Simulation summary

At the DFT-LDA level, Al4Ni (No. 87) ((001) plane strained biaxially by -2.4%) shows a calculated Eg of 0.00 eV. According to rev-vdW-DF2, MoTiS4 (No. 187) (+2% (0001) biaxial strain, out-of-plane dimension fixed) has a calculated Eg of 0.00 eV. According to HSE06 hybrid DFT, ordered K0.5Li1.5S (No. 166) has a calculated Eg of 4.48 eV. According to GW (G0W0@r²SCAN), ZrSnPt2Se8 (P1) has a calculated Eg of 1.17 eV. At the GGA-PBEsol level, Zn2BaSi (No. 194) shows a calculated Eg of 0.00 eV. According to HSE06+D3, ordered In0.25Al0.625Ga0.125Te0.5S0.5 (No. 8) ((100) plane strained biaxially by +3.6%) has a calculated Eg of 0.96 eV. According to r2SCAN meta-GGA, BaMn2F6 (P-31m) (spins parallel) has a calculated Eg of 3.07 eV. According to rVV10, C2HCl5 (No. 62) (+2.4% [001] uniaxial strain) has a calculated Eg of 4.17 eV. According to HSE06 hybrid DFT, MgFe2MnN (No. 123) ((001) plane strained biaxially by -1%) has a calculated Eg of 0.00 eV. At the r2SCAN meta-GGA level, Pb3SnK4Br12 (No. 87) shows a calculated Eg of 1.90 eV. According to LDA+SOC, CoSnO3 (R-3) has a calculated Eg of 0.00 eV. According to LDA (VWN), MoSi2-type Ti2Pd (I4/mmm) has a calculated Eg of 0.00 eV.